Simulation summary

When CsSb$_{2}$F$_{7}$ (space group C2) is calculated with PBE0, the calculated smallest direct band-gap energy E$_{g}$,dir is 6.66 eV and the volumetric mass density is 3.88 g/cm3.